First-principles data

Q: What does G₀W₀@r2SCAN, before the exciton give for post-perovskite CaPtO3?
A: The theoretical fundamental gap from G0W0 without electron–hole interaction is 3.04 eV.